DFT results

| compound | symmetry | case | functional | remark | result |
|---|---|---|---|---|---|
| Co at the Ir(111)/3C-SiC(111) coincidence interface with Si-terminated SiC | - | 1 solute per 0.77 nm², 4:3 surface unit cell match, twist angle 30°, SiC strain 1.9% and 1.9% | RPBE | the same calculation in r2SCAN missed its lab check; an idealized interface, with no sites tried inside the SiC; the conductor would break within itself first; includes a transfer of charge that parted faces wouldn't have | solute-induced change in the work of separation per solute atom in the Rice-Wang model, solute on the SiC side after fracture (negative = embrittling) 0.28 eV |
| m-HfO2(001), clean surface | - | etch step *HfF + HF(g) → *HfF-F + H (on 1 O) (HF splitting its H-F bond; once the site has reacted with 1 HF), 1.06 nm^2 surface supercell | r²SCAN+rVV10 | not checked against measurements; the surface is metastable, as it has a lower form | adsorption energy of the unreacted molecule (negative = exothermic) -0.36 eV; reaction energy with the separated reactants as the zero of energy -2.65 eV |
| low-density amorphous InGaZnO4 (5.24 g/cm³) with an O vacancy | - | 168-atom supercell, sample 8, EF at the CBM, referenced to ½O2 | DD-PBE0 | a learned potential made the glass; not checked against measurements | min. E_f over sites (charge state +2) 3.73 eV |
| β-ZrF4(100) surface | - | ligand transfer F* + BCl3 → Cl* + BFCl2, which hands Cl to a top Zr atom (originally bonded to 6 F; already with 2 Cl in place of as many F), 1.54 nm^2 surface supercell | rev-vdW-DF2//r²SCAN+rVV10 | r2SCAN+rVV10 missed its lab check on barriers; includes a rearrangement after desorption | overall barrier including desorption (largest rise from any state to a later one) 0.84 eV |
| RhCl(PF3)2···CH3CH2I precursor complex on the gas-phase oxidative-addition pathway to Rh(C2H5)ClI(PF3)2 | - | spin multiplicity 1 | PW6B95-D3(BJ)//ωB97X-D3(BJ) | not checked against measurements | ΔH_298 with respect to the isolated reactants -104.8 kJ/mol |
| GaSb | F-43m | 90° Shockley partial dislocation, Burgers vector 1/6⟨112⟩, line along ⟨110⟩, glide plane (111), core structure: glide set, with the single-period reconstruction, dipole array with cores 21 Å apart | r2SCAN | not checked against measurements; the cell has little or no gap, so it may not be converged | lower end of the bond-angle range at the Ga core 95 deg; largest bond angle in the Ga core 135 deg |
| a-InGaZnO (In:Ga:Zn = 2:1:1) | - | O atom (bonded to 4 In; 3.89 Å from the defect) at an O vacancy holding one H (charge +1; as H on metal; the missing O was bonded to 3 In and 1 Ga; nearest metals In at 2.0 Å, Ga at 2.0 Å, In at 2.7 Å, In at 3.3 Å and Ga at 3.6 Å) | HSE06 on r²SCAN geometries | such values missed their lab check; a learned potential made the glass | ¹⁷O QCC (C_Q) 1.73 MHz |
| wurtzite Al0.67Sc0.33N with Be on 12.5% of the cation sites and compensating vacancies on 4.17% of the N sites | - | stress-free, one quasi-random Al26Sc16Be6N46 cell, lowest unconstrained path found for polarization reversal in 48 formula units | HSE06 on r²SCAN+rVV10 geometries | not checked against measurements | ferroelectric switching barrier 42.8 meV per formula unit |
| H_i near the a-ZrO2/a-SiO2 interface | - | 4.6 Å from interface 1 in a-ZrO2, bonded to 1 O for q = +1 and to 3 Zr for q = -1, EF at the VBM of a-ZrO2, relative to H2 molecules | r2SCAN | one site in one model; its depth differs with its charge; not checked against measurements | formation energy of the defect with charge q = -1 3.43 eV |
| dicobalt hexacarbonyl tert-butylacetylene adsorbed on amorphous SiO2 with 4.1 OH per nm² | - | adsorbed without dissociation, 0.69/nm² | r²SCAN+rVV10 | one small patch, and a learned potential made the glass; the surface is metastable, as it has a lower form | energy cost of deforming the surface to its adsorbed geometry 0.05 eV; distortion energy of the adsorbate, E_dist,ads 0.09 eV; adsorbate-surface interaction energy E_int at the adsorbed geometry -1.17 eV; nonlocal correlation contribution to the adsorption energy (dispersion) -0.85 eV |
| β-Si3N4(0001) substrate with reactive-site densities of 6.0 NH2/nm² and 6.0 NH/nm² | - | reaction N-H* + WF6 → N-WF5* + HF (first ligand exchange), periodic surface cell, 1.50 nm² | HSE06-D3(BJ)//r²SCAN+rVV10 | not checked against measurements; other bonds change too | precursor-state adsorption energy before reaction (negative = bound) -1.08 eV; reaction energy ΔE, separated reactants → separated products -1.00 eV; energy of the adsorbed products relative to the separated reactants, before desorption -0.88 eV; energy cost of desorbing the gaseous product from the surface -0.12 eV |
| gas-phase reaction Rh(iPr-amd)(cod) + H2 → RhH(cod) + HiPr-amd | - | cod: 1,5-cyclooctadiene, iPr-amd: N,N'-diisopropylacetamidinato | transition-state theory on r²SCAN-D4//PBE0-D3(BJ) | not checked against measurements; the saddle lies below the separated products; oxidative addition wasn't searched | log10 of the effective first-order rate constant in s⁻¹ for 100 Pa of coreactant at 200 °C -3.8; log10 of the effective first-order rate constant in s⁻¹ for 100 Pa of coreactant at 300 °C -2.4; log10 of the effective first-order rate constant in s⁻¹ for 100 Pa of coreactant at 400 °C -1.5 |
| amorphous ternary oxide containing gallium and zinc in a mole ratio of 1 to 5 | - | Zn atom (neighbours O at 1.88, 1.96 and 2.02 Å; H at 1.66 Å; nearest metal Zn at 2.84 Å; 1.66 Å from the defect) at an O vacancy holding one H (charge -1; as H on metal; the missing O was bonded to 1 Ga and 3 Zn; nearest metals Zn at 1.4 Å, Zn at 1.9 Å, Zn at 2.0 Å, Ga at 2.3 Å and Zn at 3.3 Å) | r2SCAN | such values missed their lab check; a learned potential made the glass; it may ionize in a larger cell; metals trap two of the electrons, and in HSE06 such forms are almost never as stable as charge +1 | ⁶⁷Zn NMR quadrupolar coupling parameter C_Q 14.6 MHz; EFG asymmetry parameter η 0.62 |
| gaseous Cl2 | - | name: chlorine | ωB97M-V//ωB97X-D3(BJ) | - | energy of the optimised cation relative to the vertically ionised molecule -0.12 eV; energy of the optimised anion relative to the vertically formed anion -1.79 eV |
| (001) SnF4 surface | - | reaction Sn* + 4 F* + SiH4(g) → Sn vacancy + SnHF3(g) + SiH3F(g) at a top Sn atom (originally bonded to 6 F), 1.65 nm^2 surface supercell | RPBE//r²SCAN+rVV10 | r2SCAN+rVV10 missed its lab check on which materials etch | energy of the overall reaction per atom removed 0.54 eV |
| amorphous In-Ga-Zn oxide (In:Ga:Zn = 10:1:1) | - | H atom (neighbours In at 1.85 Å (which has 4 O), In at 2.08 Å (5 O); nearest O at 2.56 and 2.76 Å) at an O vacancy holding one H (charge +1; as H on metal; the missing O was bonded to 4 In; nearest metals In at 2.0 Å, In at 2.3 Å, In at 2.6 Å, In at 2.7 Å and Ga at 3.4 Å) | HSE06 on r²SCAN geometries | such values missed their lab check, which had only other elements; a learned potential made the glass | ²H QCC (C_Q) 0.053 MHz; EFG asymmetry parameter η 0.19 |
| gaseous NiCl2(NCMe) | - | name: (acetonitrile)dichloronickel | ωB97M-V//ωB97X-D3(BJ) | not checked against measurements | vertical IP 9.92 eV; EA_v 1.78 eV; AEA to a weakly bound anionic complex of fragments 2.51 eV; vertical electron detachment energy of the weakly bound anionic fragment complex 3.54 eV |
| the gas-phase dissociation Mo(NH2)4 → Mo(NH2)3 + NH2 | - | - | B2GP-PLYP-D3(BJ)//ωB97X-D3(BJ) | not checked against measurements | energy required to break the bond at T = 0 K 3.04 eV |
| atomic H adsorbed on Sc/Si-terminated ScSi(010) (axes c < a < b) | - | - | optB88-vdW//rev-vdW-DF2 | the same calculation in rev-vdW-DF2 missed its lab check | formation energy w.r.t. H2 gas -0.41 eV |
| CH3CCl2 + Cl⁻ channel of DEA to gaseous CH3CCl3 | - | parent molecule: 1,1,1-trichloroethane | r²SCAN-D4//ωB97X-D3(BJ) | not checked against measurements | thermochemical threshold at 0 K -0.64 eV |
| Si2N2O | Cmc21 | defect pair of antisite O on the N sublattice and H in an interstitial position, defect charge 0, C1 point symmetry | HSE06 at r²SCAN's lattice | - | d(H–Si) at the defect 1.460 angstrom; interatomic distance d_O–Si from the defect O, averaged over 2 adjacent Si atoms 1.633 angstrom |
| 4H-SiC | P63mc | B on Si's site next to O on C's site, in its lowest form at each charge | HSE06 | not checked against measurements | Fermi level above EV at which the stable charge state changes between +1 and 0, for a hydrostatic volume change of -1.5% 2.794 eV; Fermi level above EV at which the stable charge state changes between +1 and 0, for a hydrostatic volume change of +1.5% 2.756 eV; thermodynamic transition level ε(+1/0) relative to the valence band maximum under -2% biaxial strain in the (001) plane 2.737 eV; thermodynamic transition level ε(+1/0) relative to the valence band maximum under +2% biaxial strain in the (001) plane 2.616 eV; (+1/0) charge transition level above the VBM at -1% strain under uniaxial stress along [100], most favorable defect orientation 2.710 eV; (+1/0) charge transition level above the VBM at +1% strain under uniaxial stress along [100], most favorable defect orientation 2.721 eV |
| an isolated pair of neutral Al and Cr atoms | - | lowest electronic state found, relative to the separate atoms | scalar-relativistic CCSD(T) | not checked against measurements; less sure, as one determinant describes the pair poorly | energy relative to the separated atoms at R = 0.9 Å 104.0 eV; energy relative to the separated atoms at R = 1.2 Å 26.52 eV; energy relative to the separated atoms at R = 1.3 Å 17.67 eV; energy relative to the separated atoms at R = 1.4 Å 11.87 eV |
| Al_4 on Si(111):CH3, one CH3 per outermost Si atom | - | best structure from the search, no reaction with the substrate | rev-vdW-DF2 | the same calculation in r2SCAN+rVV10 missed its lab check | −E_form per atom of the adsorbed cluster, relative to isolated adatoms (positive = stable) 1.35 eV; single-atom removal energy, referenced to an isolated adatom on the surface 1.99 eV; formation energy per atom with respect to bulk metal 1.76 eV; average binding energy per atom of the supported cluster, free-atom reference (positive = bound) 1.58 eV; E_2 + E_2 − EN (adsorbed clusters, N the total number of atoms) 2.49 eV |
| an isolated pair of neutral In and Hf atoms | - | lowest electronic state found, spin-unrestricted | scalar-relativistic r²SCAN | - | difference between the numbers of majority- and minority-spin electrons at 0.4 Å 3; difference between the numbers of majority- and minority-spin electrons at 0.45 Å 3; difference between the numbers of majority- and minority-spin electrons at 0.5 Å 3; difference between the numbers of majority- and minority-spin electrons at 0.6 Å 3; difference between the numbers of majority- and minority-spin electrons at 0.7 Å 3; difference between the numbers of majority- and minority-spin electrons at 0.8 Å 3 |
| zinc-blende InP | F-43m | Ge on P's site, charge -1, no free-carrier scattering | HSE06 (partly with r²SCAN force constants) + T-matrix and Boltzmann transport | the same calculation in r2SCAN missed its lab check on dopants that give free carriers; the defect's scattering is probably a little low | defect concentration for a 10% reduction in lattice thermal conductivity at 300 K 8.8e+18 cm⁻³; defect concentration for a 50% reduction in lattice thermal conductivity at 300 K 1.7e+20 cm⁻³ |
| tetragonal (P4mm) BaTiO3(001) sandwiched between short-circuited V(001) electrodes | - | 16 cation planes thick, ending in TiO2 below and BaO above, bcc V strained to fit the film, abrupt single-domain model, polarized away from the top interface, reached by spontaneous reversal from the opposite polarity, planes counted from the interface that the polarization points away from | r²SCAN+rVV10 | not checked against measurements; the electrode is strained by up to 5.9% | mean net Bader charge on the cations of cation layer 7 1.56 e; mean net Bader charge on the cations of cation layer 8 2.28 e; mean net Bader charge on the cations of cation layer 9 1.56 e; mean net Bader charge on the cations of cation layer 10 2.28 e; mean net Bader charge on the cations of cation layer 11 1.56 e; mean net Bader charge on the cations of cation layer 12 2.28 e |
| gaseous IrF2Cl2 | - | name: dichlorodifluoroiridium | ωB97X-D3(BJ) | - | zero-point vibrational energy 0.194 eV; lowest harmonic vibrational frequency 50 cm⁻¹; largest harmonic wavenumber 707 cm⁻¹ |
| NH2 adsorption on Ru/Si-terminated CsCl-type RuSi(110) | - | - | rev-vdW-DF2 | - | d(N_ads–Si_surf), shortest 1.84 angstrom; d(N_ads–Ru_surf), shortest 2.27 angstrom; length of the N–H bond in the adsorbed state 1.02 angstrom |
| Ru substituting for Al at the Σ3 (112)[1-10] symmetric tilt grain boundary in CsCl-type RuAl | - | one antisite atom per 0.87 nm² | PBEsol | not checked against measurements | E_seg at the most stable segregation site, relative to a substitutional site in bulk RuAl (negative if bound) -1.27 eV |
| the reaction Ru(C2H5)Cp(CO)2(g) + 7 (CH3)2NNH2(g) → Ru(s) + 7 CH3NCH2(g) + 7 HCN(g) + 2 CO(g) + 12 H2(g) | - | - | RPBE//rev-vdW-DF2 | this method missed its lab check, putting depositions too far uphill | reaction energy (electronic) 11.58 eV; ΔG_rxn (200 °C, each gas at 1 bar) -5.79 eV; ΔG_rxn (300 °C, each gas at 1 bar) -8.67 eV; ΔG_rxn (400 °C, each gas at 1 bar) -11.58 eV |
| CoSi2 | Fm-3m | Ru at the Co position | r2SCAN | not checked against measurements | defect formation energy of dissolved Ru, chemical potentials fixed by bulk Ru and bulk Co 0.68 eV |